DFT results

We ran HSE06 hybrid DFT on the (100) surface of MgHgSe2 (Pna21) (7.4 Å film) and found that its calculated lowest direct band-gap energy E_dir is 2.345 eV. When a (11-20)-oriented YGaN2 surface (P3m1) (5.3 Å film) is calculated with GGA-PBEsol, the calculated lowest direct band-gap energy E_dir is 1.200 eV. When Cu2SiSe3 (Cmc21) is calculated with HSE06 hybrid DFT, the calculated lowest direct band-gap energy E_dir is 1.821 eV. When RaGa2Br6 (R3) is calculated with mTASK, the calculated lowest direct band-gap energy E_dir is 4.665 eV. When a two-dimensional crystal of HfSeH2 (R-3m) (2 layers) is calculated with TASK, the calculated lowest direct band-gap energy E_dir is 1.674 eV. When cadmium selenide (Pmmn) is calculated with HSE06 hybrid DFT, the calculated lowest direct band-gap energy E_dir is 1.552 eV. When CdSe (P63mc) is measured, the band gap is 1.7 eV (bulk). When a (100)-oriented MgAg2TiS4 surface (I-4) (14.1 Å film) is calculated with r2SCAN meta-GGA, the calculated lowest direct band-gap energy E_dir is 1.377 eV. When a (010)-oriented Ca2MgO3 surface (Immm) (11.6 Å film) is calculated with GGA-PBEsol, the calculated lowest direct band-gap energy E_dir is 3.152 eV. We ran DFT-LDA on tin disulfide (R-3m) and found that its calculated lowest direct band-gap energy E_dir is 1.660 eV. When SnS2 (CdI2 type, P-3m1) is measured, the smallest direct gap is 2.88 eV (single crystal, forbidden direct transitions, optical absorption). We ran GGA-PBEsol on a (11-20)-oriented CaHgSn surface (P6_3mc) (9.6 Å film) and found that its calculated lowest direct band-gap energy E_dir is 0.281 eV. We ran HISS on Cd3ZnS3Te (Cm) and found that its calculated lowest direct band-gap energy E_dir is 1.549 eV. When a (11-20)-oriented KScSe2 surface (R-3m) (3.9 Å film) is calculated with HSE06 hybrid DFT, the calculated lowest direct band-gap energy E_dir is 3.370 eV.